First-principles data

ZrTeS4 in P2/m was studied in r²SCAN+D3(BJ), where its volume equals 23.7 Å³/atom.
Within TASK, TiIr2 in I41/amd (on the lattice of TiCo2) is found to have a density of states within about 0.4 eV of the Fermi level of 0.431 states/eV per atom.
Within DFT-PBEsol, LaCrC2 in Amm2 is found to have a longest distance from C to its first shell of neighbours of 1.440 Å.
Within PBEsol+U, rhombohedral BiFeO3 in R3c (+5.4% shear strain between [1-100] and [11-20]) is found to have a net moment of 0.00 μB/atom. Experimentally, BiFeO3 (perovskite) has a saturation moment per atom of 0.01 μB (in a saturating field, 5 K, weak ferromagnetism of canted antiferromagnet, epitaxial film, SQUID magnetometry).